Compound & Space group & Theory & ΔH$_f$ [eV/atom] \\
\hline
La2SiO5 & I41/amd & GGA-PBEsol & -3.1 \\
AuPS$_2$ & Pm & PET-MAD-S 1.6+D3(BJ) (machine-learned potential) & -0.2 \\
MgHg4SSeTe3 & Cm & GGA-PBEsol & -0.3 \\
monoclinic NbTa2GeSi5 & C2, no. 5 & PET-OMat-S (machine-learned potential) & -0.4 \\
HgInPSe & R3m & RPA@r²SCAN & -0.3 \\
MoNb$_2$AlC$_2$ & P3m1 & GGA-PBEsol & -0.4 \\
Au2Al2Se3Te & C2 & r²SCAN & -0.5 \\
YScCTe & P6$_3$mc & PET-MAD-S 1.6 (machine-learned potential) & -1.1 \\